DFT results

crystal; case; method; remark; result
Si(111) terminated with one H per outermost Si atom; "etch step (*Si)SiF3 → *SiF + SiF2(g) (SiF2 leaving; once the site has reacted with 2 HF), periodic surface cell, 1.15 nm² in area"; transition-state theory on HSE06-D3(BJ)//r²SCAN+rVV10; r2SCAN+rVV10 missed its lab check on barriers; "log10 of the rate constant of crossing the barrier in s⁻¹ (25 °C) -27.6; log10 of the rate constant of crossing the barrier in s⁻¹ (250 °C) -9.9; log10 of the rate constant of crossing the barrier in s⁻¹ (600 °C) -0.5"
otherwise hydrogen-terminated Si(001) 2x1 surface; reaction SiH3CH3(g) → SiH2CH3* + H* (dissociative adsorption) at the two atoms of one dimer (bare Ge and bare Ge), slab model with a 2.36 nm² lateral cell; transition-state theory on ωB97M-V//r²SCAN+rVV10 with a CCSD(T) cluster correction; r2SCAN+rVV10 missed its lab check on barriers; "log10 of the rate constant of crossing the barrier in s⁻¹ (from the adsorbed state, 800 °C) 9.3; log10 of the rate constant of crossing the barrier in s⁻¹ (from the adsorbed state, 1000 °C) 9.7"
α-cristobalite SiO2(101) with 4.9 single silanols per nm²; reaction O-H* + SiH3(NiPr2) → O-SiH3* + HNiPr2 (first ligand exchange), 1.63 nm² cell; transition-state theory on ωB97M-V//r²SCAN+rVV10; r2SCAN+rVV10 missed its lab check on barriers; "log10 of the rate constant of crossing the barrier in s⁻¹ (from the adsorbed state, 100 °C) 7.1; log10 of the rate constant of crossing the barrier in s⁻¹ (from the adsorbed state, 200 °C) 8.2; log10 of the rate constant of crossing the barrier in s⁻¹ (from the adsorbed state, 300 °C) 8.8; log10 of the rate constant of crossing the barrier in s⁻¹ (from the adsorbed state, 400 °C) 9.3"